Computed values

tetragonal Ag3 O4 V1 in I-42m | r²SCAN | magnetization M 0.00 μ_B/atom
trigonal Al3 Ca3 O14 Sb1 Si2 in P321 | HSE06 | calculated electronic band gap 5.98 eV
Nb3SiTe6 in Pnma | r2SCAN+D4 | formation energy -0.57 eV per atom
tetragonal Al1 Cu1 Hg2 Se4 in I-4, interstitial Cd atom (Cd(i)) | a hydrogen-like model (on r2SCAN's band mass) (remark: a hydrogen-like estimate) | donor depth below E_c 0.00 eV | trap depth of the deepest defect level, relative to the nearest band edge 0.01 eV
trigonal C3 Hf1 Ti2(01-12) surface in P-3m1 | the study of adsorption in HSE06+D4 (starting from r2SCAN's structures) | ΔE_ads of H (HSE06-D4) -0.87 eV | ΔE_ads of N (HSE06-D4) -0.30 eV | E_ads(H) − E_ads(N) (HSE06+D4) -0.57 eV
trigonal Hf1 S1 Se1 in P3m1 | r²SCAN | ε_elec from r2SCAN 8.64 [measured: Hf1 S1 Se1 (CdI2 type, P-3m1): electronic permittivity = 9.8 (in the basal plane, 298 K, infrared reflectance)]
tetragonal Cu4 La1 Li2 in I4/mmm | r²SCAN | formation energy -0.07 eV per atom
cubic K1 O3 Sb1 in Fd-3m | r2SCAN+rVV10 | bulk modulus 135 GPa